crystal	case	theory	remark	quadrupole coupling C_Q of ¹⁷O [MHz]
amorphous InGaZnO4	O atom (bonded to 2 Ga and 1 Zn; 3.14 Å from the defect) at an O vacancy (charge 0; the missing O was bonded to 1 Ga and 3 Zn; nearest metals Zn at 1.7 Å, Zn at 1.8 Å, Ga at 1.8 Å, Zn at 2.6 Å and In at 3.4 Å)	LAK on r2SCAN geometries	such values missed their lab check; a learned potential made the glass	4.11